Task: estimate the r2SCANh result for CaGa₆N₆ in P-3m1, #164.
Answer: atomic volume 12.1 Å^3/atom